Calculated properties

crystal & symmetry & method & remark & energy of mixing from BePo and MgPo in the F-43m structure [meV/atom] \\
\hline
MgBePo₂ & P-4m2 & r²SCAN & doubtful: the cell and its end members may not have kept one structure & 59.38 \\